First-principles data

With r²SCAN, we obtain for Cd₄Hg₂STe₅ (P3m1) (-1% biaxial strain in the (0001) plane) an energy relative to the unstrained cell of 1.448 meV/atom and a mean in-plane stress, positive in tension of -0.718 GPa.
Calculations on RaAlInTe4 (I222) (-1.2% uniaxial strain along [100]) with r²SCAN yield an energy relative to the unstrained cell of 0.828 meV/atom and a uniaxial stress, positive in tension of -0.561 GPa.
With GFN1-xTB (tight binding), we obtain for In6As5N (P31m) (-0.5% biaxial strain in the (10-10) plane) an energy relative to the unstrained cell of 0.290 meV/atom and a mean in-plane stress, positive in tension of -0.372 GPa.
Calculations on indium gallium aluminum nitride (In₃GaAl₂N₆) (P3m1) (-2.4% biaxial strain in the (0001) plane) with PET-OMAD-S (machine-learned potential) yield an energy relative to the unstrained cell of 15.01 meV/atom and a mean in-plane stress, positive in tension of -7.924 GPa.
Calculations on Na2LiRhH6 (P-3m1) (+1.6% biaxial strain in the (0001) plane, other dimensions held) with PET-MAD-S 1.6 (machine-learned potential) yield an energy relative to the unstrained cell of 1.101 meV/atom and a mean in-plane stress, positive in tension of 0.898 GPa.
Calculations on lithium sodium tantalum sulfide (Li₂NaTaS₄) (P4̄2m) (+4.5% biaxial strain in the (001) plane, other dimensions held) with r²SCAN yield an energy relative to the unstrained cell of 10.99 meV/atom and a mean in-plane stress, positive in tension of 1.117 GPa.
With rigid-ion Morse (force field), we obtain for rutile stannic oxide (P4₂/mnm) (+1.5% biaxial strain in the (100) plane) an energy relative to the unstrained cell of 5.309 meV/atom and a mean in-plane stress, positive in tension of 4.676 GPa.
Calculations on rock-salt InN (Fm-3m) (+1% uniaxial strain along [111]) with LDA yield an energy relative to the unstrained cell of 1.147 meV/atom and a uniaxial stress, positive in tension of 3.157 GPa.
Calculations on rubidium lithium cadmium oxide (RbLiCdO₂) (C2/m) (+3% biaxial strain in the (001) plane) with PBEsol yield an energy relative to the unstrained cell of 8.923 meV/atom and a mean in-plane stress, positive in tension of 2.883 GPa.
With PET-OMAD-S (machine-learned potential), we obtain for CGe₆Si (P3m1) (+0.75% biaxial strain in the (0001) plane) an energy relative to the unstrained cell of 1.124 meV/atom and a mean in-plane stress, positive in tension of 1.215 GPa.
With PBEsol, we obtain for 2H-barium nickel trioxide (P6₃/mmc) (+3% biaxial strain in the (0001) plane) an energy relative to the unstrained cell of 14.78 meV/atom and a mean in-plane stress, positive in tension of 5.724 GPa.
With PET-OMat-S (machine-learned potential), we obtain for B1 calcia (+0.8% uniaxial strain along [110]) an energy relative to the unstrained cell of 0.482 meV/atom and a uniaxial stress, positive in tension of 1.387 GPa.
With PET-MAD-S 1.6 (machine-learned potential), we obtain for NbCoMo4 (Cmm2) (+2.4% biaxial strain in the (001) plane, other dimensions held) an energy relative to the unstrained cell of 21.56 meV/atom and a mean in-plane stress, positive in tension of 9.347 GPa.
With PBEsol, we obtain for CaGeO3 perovskite (Pnma) (-0.75% biaxial strain in the (100) plane) an energy relative to the unstrained cell of 1.347 meV/atom and a mean in-plane stress, positive in tension of -2.781 GPa.
Calculations on Al₅AsGaP₅ (Cm) (-2% biaxial strain in the (001) plane) with r2SCAN+D3(BJ) yield an energy relative to the unstrained cell of 10.02 meV/atom and a mean in-plane stress, positive in tension of -3.950 GPa.
With r²SCAN, we obtain for La2Zn2AsSbO2 (P4mm) (+2.4% biaxial strain in the (001) plane, other dimensions held) an energy relative to the unstrained cell of 13.23 meV/atom and a mean in-plane stress, positive in tension of 4.142 GPa.
Calculations on CuPt-type In₀.₅Ga₀.₅P (+2% biaxial strain in the (10-10) plane) with PBEsol yield an energy relative to the unstrained cell of 7.648 meV/atom and a mean in-plane stress, positive in tension of 2.799 GPa.
With LDA, we obtain for mercury oxide (HgO) (P3₂21) (+2.4% uniaxial strain along [0001], other dimensions held) an energy relative to the unstrained cell of 2.013 meV/atom and a uniaxial stress, positive in tension of 1.789 GPa.
With optPBE-vdW, we obtain for Ag₂GeHgS₃Te (Cm) (+3% biaxial strain in the (001) plane, other dimensions held) an energy relative to the unstrained cell of 10.80 meV/atom and a mean in-plane stress, positive in tension of 2.207 GPa.
Calculations on W3MoSe8 (P-6m2) (+2.4% biaxial strain in the (0001) plane, other dimensions held) with r2SCAN+rVV10 yield an energy relative to the unstrained cell of 17.16 meV/atom and a mean in-plane stress, positive in tension of 5.289 GPa.
With PBEsol, we obtain for cesium silver tantalum selenide (Cs₂AgTaSe₄) (Fddd) (-1% uniaxial strain along [010]) an energy relative to the unstrained cell of 0.167 meV/atom and a uniaxial stress, positive in tension of -0.156 GPa.
Calculations on tetragonal yttrium oxide fluoride (P4/nmm) (+1.5% shear strain between [110] and [001]) with r²SCAN yield an energy relative to the unstrained cell of 0.342 meV/atom and a shear stress of 0.547 GPa.
Calculations on cubic perovskite strontium ferrate(IV) (+3% biaxial strain in the (110) plane) with SevenNet-0 (machine-learned potential) yield an energy relative to the unstrained cell of 12.18 meV/atom and a mean in-plane stress, positive in tension of 5.308 GPa.
With MACE-MPA-0 (machine-learned potential), we obtain for CdMg₃S₂Te₃Zn (Cm) (-1.6% biaxial strain in the (001) plane) an energy relative to the unstrained cell of 2.753 meV/atom and a mean in-plane stress, positive in tension of -0.941 GPa.